Simulation summary

Calculations on the reaction Zr(CH3O)(MeCp)2(CH3)* → Zr(CH3O)(MeCp)2* + CH3* on Al-terminated D023-ZrAl3(110) with rev-vdW-DF2 yield a Zr-C distance in the transition state (breaking bond) of 3.28 Å, a magnitude of the transition state's imaginary frequency (rigid slab) of 64 cm-1, a net Bader charge on the adsorbate in the transition state of -0.72 e and a zero-point correction to the forward barrier of -0.04 eV.